First-principles data

| Formula | Space group | Method | Result |
|---|---|---|---|
| La2 Se4 Sr1 | I4̄2d | r2SCAN+rVV10 | calculated minimum vertical gap between the valence and conduction bands 2.25 eV |
| vanadium dioxide (VO₂) | P1̄ | r2SCAN+U | calculated minimum vertical gap between the valence and conduction bands 0.65 eV |
| chromium metaphosphate (CrP₃O₉) | C2/c | r2SCAN+U | calculated minimum vertical gap between the valence and conduction bands 3.78 eV |
| Cd4 S1 Se1 Te2 | I4̄2m | r2SCAN+rVV10 | calculated minimum vertical gap between the valence and conduction bands 0.93 eV; calculated band gap with SOC 0.72 eV |
| K3Cu2HP4O14 | P-1 | DFT-r2SCAN | calculated minimum vertical gap between the valence and conduction bands 1.83 eV |
| Ag1 Bi2 Rb5 | P6₃/mmc | r2SCAN+rVV10 | calculated minimum vertical gap between the valence and conduction bands 0.43 eV; calculated band gap with SOC 0.00 eV |
| BaSeS2 | P-421m | r2SCAN+rVV10 | calculated minimum vertical gap between the valence and conduction bands 1.57 eV |
| Ba2MgF6 | I4/mmm | DFT-r2SCAN | calculated minimum vertical gap between the valence and conduction bands 7.66 eV |
| tetragonal Ba₂YCu₃O₆ | - | DFT-r2SCAN | calculated minimum vertical gap between the valence and conduction bands 0.61 eV |
| zirconium disulfide (ZrS₂) | P6₃mc | r2SCAN+rVV10 | calculated minimum vertical gap between the valence and conduction bands 1.83 eV |
| K2 P2 Si1 | Ibam | r2SCAN+rVV10 | calculated minimum vertical gap between the valence and conduction bands 2.00 eV |
| ordered Cs₀.₅Li₀.₅Cl | C2/c | r2SCAN+rVV10 | calculated minimum vertical gap between the valence and conduction bands 5.94 eV |